According to RPBE, Ni₂MgY₂ (P4/mbm) (remark: relaxed again to a volume 8% larger than its try's) has an adsorption energy of N by RPBE of -1.11 eV.
At the RPBE level, TaW3B4 (Imm2) (remark: −1.17 eV and −1.48 eV on other faces) shows an adsorption energy of N by RPBE of -0.83 eV.
According to RPBE, the (201) surface of Th2Co2In (P4/mbm) has an adsorption energy of N by RPBE of -1.07 eV.
According to RPBE, Ga₂Ru₅Zr₂(191) (Cmcm) has an adsorption energy of N by RPBE of -1.00 eV.
According to RPBE, In₈Rh₈RuNi₇Mg₈(110) (F-43m) has an adsorption energy of N by RPBE of -0.79 eV, an adsorption energy of O by RPBE of -0.41 eV and an adsorption energy of N less that of O by RPBE of -0.38 eV.
According to RPBE, Co₄GeB(001) (Pnma) has an adsorption energy of N by RPBE of -0.25 eV.
At the RPBE level, ThYSi₂(001) (Pmma) shows an adsorption energy of N by RPBE of -1.28 eV.
According to RPBE, Al₇Ga₈Ge₂SiAs₁₄(100) (Fmm2) has an adsorption energy of N by RPBE of 0.24 eV.
At the RPBE level, Ga₃Y₁₄NaS₁₂(301) (Cm) shows an adsorption energy of N by RPBE of -0.45 eV.
According to RPBE, WRu2Os (Pmmn) (remark: −1.03 eV on another face) has an adsorption energy of N by RPBE of -0.66 eV.
According to RPBE, the (131) surface of YCoSi2 (Cmcm) has an adsorption energy of N by RPBE of -0.78 eV.
According to RPBE, Al₁₂Ti(321) (I4/m) has an adsorption energy of N by RPBE of -1.10 eV.